{"compound": "N vacancy with added F near the Al2O3/GaN(0001) interface", "system": "4.1 Å inside GaN from interface 1, Al2O3/GaN on the (0001) Ga face", "method": "HSE06", "remark": "one site in one model; not checked against measurements", "binding energy (positive if bound) relative to a free F atom (charge +2 before and after) [eV]": 6.23, "binding energy (positive if bound) relative to a free F atom (charge +1 before and after) [eV]": 3.91, "binding energy (positive if bound) relative to a free F atom (charge 0 before and after) [eV]": 4.46, "binding energy (positive if bound) relative to a free F atom (Fermi level at the VBM of GaN) [eV]": 5.70, "binding energy (positive if bound) relative to a free F atom (Fermi level at mid-gap of GaN) [eV]": 5.07, "binding energy (positive if bound) relative to a free F atom (Fermi level at the CBM of GaN) [eV]": 4.27}
{"compound": "F on O's site in amorphous InGaZnO4", "system": "at an O site originally bonded to Ga at 1.82 Å, Zn at 2.01 Å, In at 2.11 Å", "method": "HSE06", "remark": "a learned potential made the glass; not checked against measurements; one site in one model; one of its charges may have a lower form; the ion has left its site, so it's more like an interstitial near a neutral vacancy; includes a lasting rearrangement of the glass", "transition level below conduction band (+1/-1) [eV]": -0.40}
{"compound": "freestanding ZrO2 membrane with (112) faces and 8 cation layers, derived from the tetragonal P42/nmc polymorph", "system": "top and bottom surfaces each with 3 HF added per 37 Å², Miller indices of the 3.6 × 3.6 × 5.2 Å cell", "method": "PBEsol on r2SCAN+rVV10 geometries", "remark": "not checked against measurements; the bare film is only metastable; it may have no barrier to the lower form; only metastable", "energy change from the bare film (per HF taken up, negative if favorable) [eV]": -1.945}
{"compound": "NbAl3", "space_group": "I4/mmm", "system": "Sn on Nb's site", "method": "RPBE on r2SCAN geometries", "remark": "not checked against measurements", "solution energy (against bulk Sn and bulk Nb) [eV]": 4.40}